Computed values

We ran PBEsol on HSE06 geometries on an Ir interstitial defect in wurtzite gallium nitride (P63mc) (charge 0, spin 1/2, about Cs symmetry, nucleus: Ga with 4 N at 1.95 to 1.99 Å and 1 Ir at 2.58 Å, 2.58 Å from the atom with the most spin, mean of 2 alike) (remark: the isotropic part lacks core polarization) and found that its isotropic ⁶⁹Ga hyperfine coupling a is -13.4 MHz and its axial ⁶⁹Ga hyperfine coupling b (A∥ = a + 2b) is 0.61 MHz.